compound & space group & case & method & remark & result \\
\hline
Ni$_2$MgAsO$_6$ & No. 146 & - & r2SCAN+rVV10 & - & density of states within about 0.4 eV of the Fermi level 0.223 states/eV per atom; spin polarisation near the Fermi level 99.71 %; largest spin moment on one atom 1.467 μB \\
InCuCo & No. 63 & - & HSE12s & - & density of states within about 0.4 eV of the Fermi level 0.272 states/eV per atom; largest spin moment on one atom 2.030 μB \\
Zr$_6$C$_2$NSe$_3$ & No. 12 & Cl$_\text{Se}$ (site 1 of 2), 1 in every 9 substituted & HISS & - & density of states within about 0.4 eV of the Fermi level 0.351 states/eV per atom \\
Co$_2$FeS$_4$ & No. 141 & - & AM05 & - & density of states within about 0.4 eV of the Fermi level 0.740 states/eV per atom \\
Cu$_3$AsS$_4$ & No. 215 & - & MN12-L & - & density of states within about 0.4 eV of the Fermi level 0.294 states/eV per atom \\
Ga$_3$InAg$_4$La$_2$ & No. 115 & Sn$_\text{In}$, 1 in every 4 substituted & GGA-PBEsol & - & density of states within about 0.4 eV of the Fermi level 0.587 states/eV per atom \\
PbSn$_3$ZnNi$_2$ & No. 8 & - & r2SCAN meta-GGA & - & density of states within about 0.4 eV of the Fermi level 0.382 states/eV per atom; energy of mixing from Ni2ZnSn4 and Ni2ZnPb4 in the R-3m structure 10.97 meV/atom \\
GaCr$_4$Nb & No. 216 & Vac$_\text{Nb}^{0}$, 24-atom host supercell & MN15-L & - & density of states within about 0.4 eV of the Fermi level 0.777 states/eV per atom \\
Zr2Ir3PtSi4 & P-4m2 & neutral Pt-on-Ir antisite (5-fold site), 30-atom cell & HSE06 hybrid DFT & - & density of states within about 0.4 eV of the Fermi level 0.264 states/eV per atom \\
Au$_4$Ta$_2$NbZr$_3$ & No. 38 & - & GGA-PBEsol & - & density of states within about 0.4 eV of the Fermi level 0.816 states/eV per atom; shear modulus (Hill average) 53.25 GPa; Young's modulus (Hill average) 144.3 GPa; highest zone-centre vibration of the computed cell 208.4 cm⁻¹; energy of mixing from Nb2TaAu2 and Zr2TaAu2 in the I4/mmm structure -1.402 meV/atom; Poisson's ratio (Hill average) 0.355 \\
Sn$_3$In$_3$Ni$_5$Rh & No. 25 & Ga$_\text{Sn}$ (next to 3 In, 4 Ni and 2 Rh), 1 in every 6 substituted & r2SCAN meta-GGA & - & density of states within about 0.4 eV of the Fermi level 0.455 states/eV per atom \\
SrMg2Zn2Ge2 & R-3m & - & GGA-PBEsol & - & density of states within about 0.4 eV of the Fermi level 0.243 states/eV per atom \\
AgPd$_{14}$Cr & No. 123 & Ni$_\text{Pd}$ (site 1 of 5), 1 in every 28 substituted & GGA-PBEsol & - & density of states within about 0.4 eV of the Fermi level 1.383 states/eV per atom; spin polarisation near the Fermi level 11.18 %; largest spin moment on one atom 2.742 μB \\
La$_5$CSe$_4$ & No. 79 & - & r2SCAN meta-GGA & - & density of states within about 0.4 eV of the Fermi level 0.463 states/eV per atom \\
AlZnTi$_2$ & No. 123 & - & r2SCAN+D3(BJ) & - & density of states within about 0.4 eV of the Fermi level 0.861 states/eV per atom \\
Au$_2$Sr$_2$Sb & No. 12 & - & GGA-PBEsol & doubtful: it relaxed to a cell whose proportions differ from the given one's by over 8% & density of states within about 0.4 eV of the Fermi level 0.491 states/eV per atom \\